BaNiSn2 (R-3m) / r2SCAN / absorption of a small sphere in water (400 to 700 nm) 15 μm²/μm³ / absorption of a small sphere in water (700 to 1350 nm) 9.3 μm²/μm³